First-principles data

Q: What does PET-OMat-S (machine-learned potential) give for NiCu₄ (space group I4/m)?
A: The average volume per atom is 11.5 Å3/atom.

Q: What does DFT-r2SCAN give for Heusler TiNi₂Al?
A: The average volume per atom is 12.5 Å3/atom.